According to r2SCAN+rVV10, AsOSr₃ (Cmcm) has a mean Bader charge (As) of -2.08 e and a mean Bader charge (O) of -1.55 e.
According to r2SCAN, H₄KNa₃ (I4/mmm) has a mean Bader charge (K) of 0.74 e, a mean Bader charge (Na) of 0.84 e and a mean Bader charge (H) of -0.81 e.